PBE run on Cd4Se3S (P-43m) finished: excess enthalpy over a mechanical mixture of F-43m CdS and F-43m CdSe = 4.329 meV per atom